Crystal  Space group  Case  Theory  Remark  Result
(110) orthorhombic Ti3Sn surface  -  15.0 Å film  GGA-PBEsol  doubtful: this method may have relaxed the cell to another structure than the given one  work function 4.39 eV
Ga2TeS  P63mc  sheet, 4 layers  DFT-LDA  -  cleavage energy 0.19 J/m²